First-principles data

With r²SCAN, we obtain for ordered K₁.₅Na₀.₅RuO₄ [C2/c] a volume of 16 Å³ per atom.